Calculated properties

AsAu2PZr (P2_1/m, #11)
functional: r2SCAN+rVV10
heat of formation: -0.6 eV/atom

InNbRuS5 (I-4, #82)
functional: r2SCAN+rVV10
max. atomic moment: 0.37 μB
μ_0M_s: 0.00 T
energy gain of the FM state over the most stable alternative spin configuration: -5 meV per magnetic atom